| formula | symmetry | system | theory | remark | result |
|---|---|---|---|---|---|
| isolated P adatom on clean β-Mo2N(001) | - | - | rev-vdW-DF2 | the same calculation in r2SCAN+rVV10 missed its lab check on barriers | hopping diffusion barrier in the easiest direction 2.116 eV |
| P substituting for Si at the coincidence interface of tetragonal MoSi2(110) with TiN(001) | - | 1.06 nm² of interface per solute atom, surface cell ratio 6:12, relative rotation 1.7°, residual TiN strain 2.7% / -3.8% | r²SCAN | this method missed its lab check; an idealized interface, with no sites tried inside the TiN | Rice-Wang change in the work of separation per solute atom (negative if embrittling) (solute on the TiN fracture surface) 1.51 eV; change in the work of separation per area (solute on the TiN fracture surface) 0.23 J/m² |
| HfO2 | Pca21 | C on O's site next to Mg on Hf's site, charge +1, spin 1/2, on the O site with 3 Hf at a mean 2.10 Å, about C1 symmetry | HSE | the electron may be partly the host's own | net spin on all the C atoms 0.58 electrons; net spin on all the Hf atoms 0.11 electrons; net spin on all the Mg atoms 0.02 electrons; net spin on all the O atoms 0.29 electrons |
| aqueous oxidation of the Si-P bond of SiH2(OH)-PH2 (a cluster model of phosphorus-doped silicon) by peracetic acid with HF | - | +3 explicit H2O, [preassociated etchant] = 1 M, stepwise oxidation | ωB97M-V/SMD//B3LYP-D4 | this method missed its lab check | Gibbs energy of the reactant complex relative to the separated reactants (25 °C) 24.9 kJ/mol; Gibbs energy of the intermediate relative to the separated reactants (adduct, 25 °C) 59.9 kJ/mol; Gibbs energy of the second transition state relative to the separated reactants (P-O forms, Si-P breaks, O-O breaks and 2 H transfers, 25 °C) 89.7 kJ/mol; Gibbs energy of the product complex relative to the separated reactants (25 °C) -417.5 kJ/mol |
| Ru2Al3 | I4/mmm | interstitial carbon atom, energetically preferred site, C with 2 Al and 4 Ru neighbors, CH4 as the C source, H2 released | r2SCAN+rVV10 on rescaled r2SCAN geometries | not checked against measurements | solution energy (without zero-point energy) 2.98 eV; solution energy (with zero-point energy from r2SCAN) 2.43 eV |
| siloxane-bridged α-quartz SiO2(0001) with 2.8 HF/nm² adsorbed on the bare surface | - | removal of one surface atom as H2O(g), periodic surface cell, 1.44 nm² in area | RPBE//r2SCAN+rVV10 | not checked against measurements; a rebuilt layer, which a real surface needn't reach; an upper bound | removal energy (at the easiest site found, with any ligands taken from the surface) 1.77 eV |
| Ga-Zn-O in the amorphous phase (Ga:Zn at. ratio 1:5) | - | O atom (bonded to 1 Ga and 3 Zn; 2.82 Å from the defect) at an O vacancy holding two H (charge +2; as one H on metal and a hydroxyl; the missing O was bonded to 2 Ga and 1 Zn; nearest metals Ga at 1.7 Å, Zn at 2.0 Å, Ga at 2.9 Å, Zn at 3.0 Å and Ga at 3.3 Å) | LAK on r2SCAN geometries | such values missed their lab check; a learned potential made the glass | quadrupole coupling C_Q of ¹⁷O -3.01 MHz |
| O monovacancy close to the am-SiO2/beta-Ga2O3(010) heterointerface | - | site 2.4 Å inside β-Ga2O3, measured from interface 1, coordinated by 4 Ga | HSE | one site in one model | net spin moment (charge state +1) 1 μB; shortest distance across the vacancy, Ga-Ga (charge state +1) 2.99 Å; largest Hirshfeld spin of one atom, on Ga (charge state +1) 0.31 μB |